First-principles data

Calculations on YbRh6P4 [#143] with r2SCAN+SOC yield a density of states within about 0.4 eV of the Fermi level of 1.290 states/eV per atom. Calculations on uranium trisilicide [#221] with PBEsol yield a density of states within about 0.4 eV of the Fermi level of 0.807 states/eV per atom. Calculations on WAl12 [Im-3] with r²SCAN yield a density of states within about 0.4 eV of the Fermi level of 0.315 states/eV per atom. Calculations on a Sn dopant on a Pd site in Pd2In3 [#164] (1 in 12) with AM05 (remark: doubtful) yield a density of states within about 0.4 eV of the Fermi level of 0.266 states/eV per atom. Calculations on a Zr dopant on a La site in La3HfBi5 [#193] (1 in 12) with optPBE-vdW (remark: doubtful) yield a density of states within about 0.4 eV of the Fermi level of 0.377 states/eV per atom. Calculations on a neutral Ru-on-Ti antisite defect in TiRuGe [#62] (24-atom cell) with HSE06 yield a density of states within about 0.4 eV of the Fermi level of 0.347 states/eV per atom. With MS-PBEl, we obtain for CrFePt6 [P4/mmm] a density of states within about 0.4 eV of the Fermi level of 0.943 states/eV per atom, a spin polarisation near the Fermi level of 22.95 % and a largest spin moment on one atom of 3.496 μB. With HSE06, we obtain for Cd substituting for La in orthorhombic LaTiO3 [Pnma] (25% Cd) a density of states within about 0.4 eV of the Fermi level of 0.311 states/eV per atom.